First-principles data

Crystal; System; Theory; Remark; Stable charge with the Fermi level at the VBM of 4H-SiC [e]; Stable charge with the Fermi level at the CBM of 4H-SiC [e]
Si on C's site near the interface of nitrided SiO2 on the polar faces of 4H-SiC; 3.1 Å into the 4H-SiC from interface 2, the C face, (000-1), of 4H-SiC against nitrided SiO2, at a site bonded to 4 Si; HSE06; "one site in one model; shallow levels aren't counted; includes a wider rearrangement of the stack"; 4; -2